Simulation summary

| Formula | Symmetry | Theory | Formation energy per atom [eV atom⁻¹] |
|---|---|---|---|
| La8MgZn2 intermetallic | C2/m | DFT-r2SCAN | -0.1 |
| C4H8N12O6 | P21/c | r²SCAN+rVV10 | -0.1 |
| rubidium sodium indium iodide Rb2Na3InI6 | C2/m | r²SCAN+rVV10 | -1.4 |
| rubidium potassium europium arsenide RbKEu2As2 | P4mm | r²SCAN+rVV10 | -1.0 |
| K3AgF7 | Cm | DFT-r2SCAN | -2.1 |
| platinum gold fluoride PtAu2F6 | P21/c | r²SCAN+rVV10 | -1.1 |
| Y2Pd2Cu3 intermetallic | C2/m | DFT-r2SCAN | -0.5 |
| HgUBr6 | P-1 | r²SCAN+U | -1.2 |
| BaSr9Ca2 intermetallic | P4/mmm | DFT-r2SCAN | 0.0 |
| YbAgSb | Pnma | DFT-r2SCAN | -0.8 |
| NOTe2Y3 | Pnma | DFT-r2SCAN | -2.3 |
| Rb2UO2Cl4·2H2O | P-1 | DFT-r2SCAN | -1.9 |
| copper arsenide Cu4As | I4/m | DFT-r2SCAN | 0.1 |
| Ac2B3Na3O9 | Amm2 | DFT-r2SCAN | -2.9 |
| Sc2MnCuGa4 intermetallic | Amm2 | DFT-r2SCAN | -0.5 |
| C30H28N2O4 | P-1 | r²SCAN+rVV10 | -0.2 |
| Ag6In3Ga2 | P-1 | DFT-r2SCAN | 0.0 |
| iron hafnium telluride FeHf5Te3 | Pnma | DFT-r2SCAN | -0.6 |
| lanthanum zinc silicide La4Zn3Si5 | P-6m2 | DFT-r2SCAN | -0.7 |
| yttrium gold germanide Y4Au3Ge | Pmm2 | DFT-r2SCAN | -1.0 |
| sodium neptunium fluoride Na3NpF7 | Cm | r²SCAN+U | -3.4 |
| HfFeRuGe | F-43m | DFT-r2SCAN | -0.4 |
| VFePd2 intermetallic | P4/mmm | DFT-r2SCAN | -0.2 |
| NdIBr2 | C2/m | r²SCAN+rVV10 | -1.9 |
| Cr4Se8Si | F-43m | DFT-r2SCAN | -0.7 |
| strontium cobalt americium oxide Sr3Co2AmO8 | P1 | r²SCAN+U | -2.4 |
| CrCoP2 | Pmn21 | DFT-r2SCAN | -0.5 |
| barium lead chloride Ba5Pb3Cl | C2/m | DFT-r2SCAN | -1.1 |
| lithium thallium calcium iodide Li3Tl3CaI8 | R-3m | r²SCAN+rVV10 | -1.2 |
| Mg8Sn4Bi | Pm-3m | DFT-r2SCAN | -0.1 |
| zirconium indium antimonide Zr5InSb3 | P63/mcm | DFT-r2SCAN | -0.7 |
| NpO2(IO3)2 | P21/c | r²SCAN+rVV10 | -1.3 |